With DFT-HSE06, we obtain for monoclinic Hf3Mn2S8 [C2/m, No. 12] a heat of formation of -1.53 eV atom⁻¹.
Calculations on Sn substituting for Zn in Mg6ZnAl [C2/m] (1 in 4) with SG4 yield an electronic DOS in a window of about ±0.4 eV centered on the Fermi energy of 0.386 states/eV per atom.
With DFT-PBEsol, we obtain for tetragonal Al5Co2Ni2Rh(1 1 0) surface [P4/mmm, No. 123] (8.1 Å film) a total magnetic moment per atom of 0.07 μB/atom.
With DD-RSH-CAM, we obtain for Mn substituting for Ru in OsRuP4 [P2/m] (1 in 8) a calculated largest energy gap near the Fermi level of 0.439 eV, a calculated energy separation between the highest filled and lowest empty states of 0.439 eV, a total magnetization of the cell of 1 μB and a maximum local spin moment of 2.205 μB.
Calculations on trigonal N4Ta2TiW [P3m1, No. 156] with rMS-RPBEl (remark: doubtful: it includes the strain energy of another functional's geometry) yield a heat of formation of -0.86 eV atom⁻¹.
With DFT-HSE06, we obtain for a 2D form of orthorhombic PtS2 (platinum disulphide) [Pbca, No. 61] (2 layers) a calculated smallest valence-to-conduction band gap at the same k-point of 2.781 eV.
Calculations on La_{Gd} (site 2 of 3) in B-type gadolinium sesquioxide (1 in 12) with DFT-r2SCAN yield a total magnetization of the cell of 77 μB and a maximum local spin moment of 6.755 μB.
Calculations on orthorhombic AlAsIn4Sb4(0 1 0) surface [Imm2, No. 44] (9.0 Å film) with DFT-HSE06 yield an E_vac − E_VBM of 4.96 eV.